First-principles data

Al5BN6 in R3, +2.4% uniaxial strain along [0001], other dimensions held
functional: HSE06@PBE
calculated smallest direct gap: 5.620 eV